Computed values

Task: estimate the vdW-DF-cx result for monoclinic Ba2 Cu2 S1 Se1 Te1 (Cm).
Answer: formation energy -1.23 eV/atom

Q: What does LDA give for Bi$_2$S$_2$Se (R3m, no. 160)?
A: The formation energy is -0.43 eV/atom.

Q: What does r²SCAN give for GaAgSrCa (F-43m, no. 216)?
A: The formation energy is -0.32 eV/atom.

Q: What does LDA give for ZnRh2NiC (P4/mmm)?
A: The formation energy is -0.13 eV/atom.

Q: What does LDA give for CoCu$_2$Ru$_2$ (Immm, no. 71) (remark: doubtful: it includes the strain energy of another functional's geometry)?
A: The formation energy is 0.32 eV/atom.

Task: estimate the PET-MAD-S 1.6 (machine-learned potential) result for Be$_3$Mg$_2$S$_4$Se (Imm2, no. 44).
Answer: formation energy -1.28 eV/atom

Task: estimate the PBEsol result for Cu$_3$Sc (P6$_3$/mmc, no. 194).
Answer: formation energy -0.17 eV/atom

Task: estimate the HSE06 result for KVI3 (P63/mmc) (remark: not the ground state).
Answer: formation energy -1.37 eV/atom

Q: What does PET-OMat-S (machine-learned potential) give for In$_3$AlN$_2$PAs (Cm, no. 8)?
A: The formation energy is -0.12 eV/atom.

Task: estimate the HSE06 result for Ru3Mo3Al2 (R32).
Answer: formation energy -0.25 eV/atom

Q: What does r²SCAN give for NbLaPb$_2$O$_6$ (I4/m, no. 87)?
A: The formation energy is -2.45 eV/atom.

Q: What does r²SCAN give for AlTiSi (P-62m, no. 189)?
A: The formation energy is -0.45 eV/atom.

Task: estimate the r²SCAN result for CdPb2Sn2Te5 (Imm2).
Answer: formation energy -0.38 eV/atom

Task: estimate the r2SCAN+D3(BJ) result for Zn$_2$CdS$_3$ (P31m, no. 157).
Answer: formation energy -0.95 eV/atom

Task: estimate the PBEsol result for AlTi$_2$HfB (P4/mmm, no. 123).
Answer: formation energy -0.38 eV/atom

Task: estimate the PBEsol result for RhCoIr$_2$Ba$_2$B$_4$ (C222, no. 21) (remark: doubtful: it relaxed to a cell whose proportions differ from the given one's by over 8%).
Answer: formation energy -0.45 eV/atom

Task: estimate the r²SCAN result for VNb$_2$CN$_2$ (Cm, no. 8).
Answer: formation energy -0.95 eV/atom

Q: What does r²SCAN give for CsLiZnS2 (I-4m2)?
A: The formation energy is -1.36 eV/atom.

Q: What does HSE06 give for Al$_4$BAs$_5$ (R3m, no. 160)?
A: The formation energy is -0.38 eV/atom.

Task: estimate the r²SCAN result for Ti$_4$C$_3$N (Cmmm, no. 65) (remark: doubtful: two programs disagree under PBEsol).
Answer: formation energy -1.31 eV/atom

Task: estimate the AM05 result for Ti2NbIr (Ama2) (remark: doubtful: it includes the strain energy of another functional's geometry).
Answer: formation energy -0.55 eV/atom

Task: estimate the HSE06 result for PdPtMn$_2$ (P4/mmm, no. 123) (remark: not the ground state).
Answer: formation energy -0.74 eV/atom

Q: What does PBEsol give for Sn$_2$ScLiO$_6$ (R3, no. 146)?
A: The formation energy is -2.23 eV/atom.

Task: estimate the WC result for ScLu$_2$S$_4$ (Cm, no. 8) (remark: doubtful: it includes the strain energy of another functional's geometry).
Answer: formation energy -2.15 eV/atom

Task: estimate the PBEsol result for Al$_3$NP$_2$ (P3m1, no. 156).
Answer: formation energy -0.59 eV/atom

Task: estimate the PBEsol result for Ta$_2$VTiC$_4$ (P2/m, no. 10).
Answer: formation energy -0.71 eV/atom

Task: estimate the RPA@r2SCAN result for RbLi2F3 (Immm) (remark: doubtful: it includes the strain energy of another functional's geometry).
Answer: formation energy -3.05 eV/atom

Q: What does r²SCAN give for PbSiGe$_6$ (I-4, no. 82)?
A: The formation energy is 0.10 eV/atom.

Q: What does PBEsol give for BiCdCa (I4/mmm, no. 139)?
A: The formation energy is -0.51 eV/atom.

Q: What does PBEsol give for MoNb$_3$Ti$_4$N$_4$ (I4mm, no. 107)?
A: The formation energy is -1.16 eV/atom.

Q: What does r²SCAN give for Z-phase CrTaN (P4/nmm, no. 129)?
A: The formation energy is -0.82 eV/atom.

Q: What does HSE06 give for Al3InPAsSb2 (Cm)?
A: The formation energy is -0.34 eV/atom.